Calculated properties

Calculations on one Ru atom filling a single Ti vacancy 1.3 Å beneath the Al-terminated (110) facet of Al₃Ti with BEEF-vdW on rescaled rev-vdW-DF2 geometries (remark: the same calculation in rev-vdW-DF2 missed its lab check on pure metals) yield a substitution energy (Ru taken from solid Ru, Ti returned to solid Ti) of -0.27 eV and a segregation energy (from the like site 4.0 Å deep, negative if this site is favored) of -0.01 eV. Calculations on B outdiffusion at Mo(321) (stepped surface) (1.8 B atoms/nm², from the most stable subsurface site within 2.15 Å of the surface to the most stable surface site) with r²SCAN+rVV10 + harmonic transition-state theory on rescaled rev-vdW-DF2 geometries and vibrations (remark: not checked against measurements) yield a log10 of the rate constant in s⁻¹ (200 °C) of 1.1, a log10 of the rate constant in s⁻¹ (300 °C) of 3.2 and a log10 of the rate constant in s⁻¹ (400 °C) of 4.7. With LC-ωPBE-D3(BJ)/SMD//B3LYP-D4, we obtain for the aqueous cleavage of the Si-N bond of Si(NH2)F2-NH2 (a cluster model of silicon nitride) by water (helped by H3PO4) (3 further explicit waters, etchant at 1 mol/L, associative path) (remark: this method missed its lab check; in ωB97M-V/SMD it lies below a neighboring minimum, so is no barrier from that side) a Gibbs energy of the fourth transition state relative to the separated reactants (H transfer, 25 °C) of -92.5 kJ/mol. With optB88-vdW//r²SCAN+rVV10, we obtain for the reaction O-H* + Ru(EtCp)(dmpd) → O-Ru(EtCp)* + Hdmpd (Ru(EtCp)(dmpd) = (2,4-dimethylpentadienyl)(ethylcyclopentadienyl)ruthenium) on amorphous Ta₂O₅ surface bearing 4.7 OH groups per nm² (1.27 nm² supercell) (remark: r2SCAN+rVV10 missed its lab check on barriers; a lower path may exist; one patch of a glass that a learned potential made; the saddle may be that of another motion; the slab has a lower form) an activation barrier (from the adsorbed state) of 0.61 eV and a transition-state energy (relative to the separated reactants) of -0.99 eV. With ωB97X-D3(BJ), we obtain for gaseous PPhCl2⁻ (doublet, anion of: dichloro(phenyl)phosphine) a zero-point energy of 2.534 eV. Calculations on Nᵢ diffusion in hexagonal lanthanum(III) oxide in P3̄m1 (path: the lowest for long-range travel within one plane, charge +3) with hybrid DFT (HSE06) (remark: not checked against measurements) yield a migration barrier of 0.48 eV, a migration volume (positive if pressure raises the barrier) of 0.0 Å³, a slope of the migration barrier with tensile biaxial strain in the (001) plane of 27 meV/%, a slope of the migration barrier with tensile strain under uniaxial stress along [100] (minimum over orientations) of -6 meV/% and a slope of the migration barrier with tensile strain under uniaxial stress along [100] (maximum over orientations) of 15 meV/%. Calculations on a free-standing (101) film of 5 cation layers cut from tetragonal (P42/nmc) ZrO2 (indexed on a 3.6 × 3.6 × 5.2 Å cell, at +1.5% biaxial strain, bare) with r²SCAN+rVV10 (remark: not checked against measurements; it may have no barrier to the lower form; only metastable) yield a spacing between cation layers 1 and 2 (counted from the surface, mean of both faces) of 2.875 Å and a spacing between cation layers 2 and 3 (counted from the surface, mean of both faces) of 2.904 Å. Calculations on V_O defect in amorphous In-Ga-Zn oxide, In/Ga/Zn = 2/1/1 with hybrid DFT (HSE06) (remark: a learned potential made the glass; not checked against measurements) yield a standard deviation over samples of the long-range migration barrier from the deepest site (charge +2) of 0.20 eV. Calculations on an Al atom (in AlClH2N; bonded to N and Cl, and to 2 O of the surface) of the adsorbed product of the step O-AlCl2* + NH3 → O-AlCl(NH2)* + HCl (earlier: AlCl3 monomer binds at O-H and loses Cl as HCl) on α-cristobalite SiO2(101) with 4.9 single silanols per nm² (coverage 0.61 per nm²) with r²SCAN on r²SCAN+rVV10 geometries (remark: the product may have lower forms) yield a Bader charge of Al (ground state) of 2.45 e, a Bader charge of Al (with the core hole, counting its charge) of 2.82 e and an adsorbate's gain of Bader electrons with the core hole (which overstates the charge transfer) of 0.27. Calculations on the reaction C2H5S* → C2H4 + SH* at a full inhibitor layer of ethanethiol (bound by EtSH → C2H5S* + ½ H2; 6.1 per nm²) on clean (111) facet of Cu (1.48 nm² supercell) with transition-state theory on r²SCAN+rVV10 (remark: this method missed its lab check on layers' densities and losses; with estimated vibrations) yield a log10 of the net rate per site in s⁻¹, ignoring competing reactions (150 °C) of -6.3, a log10 of the net rate per site in s⁻¹, ignoring competing reactions (250 °C) of -2.5, a log10 of the net rate per site in s⁻¹, ignoring competing reactions (350 °C) of 0.0 and a log10 of the net rate per site in s⁻¹, ignoring competing reactions (450 °C) of 1.8. With rev-vdW-DF2, we obtain for H₂ on Si-terminated CoSi₂(111) a H-H bond length within the adsorbate of 0.75 Å. With DFT (r2SCAN), we obtain for the asymmetric Σ9 [11̄0] (552)//(1̄1̄2) tilt boundary in face-centered cubic rhodium (remark: this method missed its lab check) a grain boundary energy of 1.307 J/m² and an excess volume per area of 0.25 Å.